Simulation summary

Crystal; Symmetry; Method; net magnetization [Bohr magnetons per atom]
Li-Mg-Ga compound LiMg₆Ga₃; #186; DFT (PBEsol); 0.00